Computed values

formula & space group & system & functional & remark & strain energy per atom [meV atom⁻¹] & mean in-plane stress σ$_{∥}$ (positive = tensile) [GPa] \\
\hline
S$_{2}$ScTa & P-3m1 & ε$_{biax}$ = +1.5% in the (11-20) plane & SevenNet-l3i5 (machine-learned potential) & - & 5.572 & 3.603 \\
ε-Bi2O3 & Pccn & -0.5% biaxial strain in the (100) plane & CHGNet 0.3.0 (machine-learned potential) & doubtful: it relaxed to a cell whose proportions differ from the given one's by over 8% & 0.245 & -0.421 \\
Br$_{2}$H$_{8}$N$_{4}$Zn & C2/m & +2% equibiaxial strain in (001), other strain components zero & DFT (r2SCAN) & - & 0.915 & 0.961 \\
HfTlAlBi2 & P-4m2 & -1.6% biaxial strain in the (100) plane & PET-OMAD-S (machine-learned potential) & - & 3.012 & -1.017 \\